Calculated properties

cubic AlNiCu2 (space group F-43m) / WC / average volume per atom 11.7 Å^3/atom
orthorhombic Zn7S6Se (space group Imm2) / DFT (PBEsol) / average volume per atom 19.7 Å^3/atom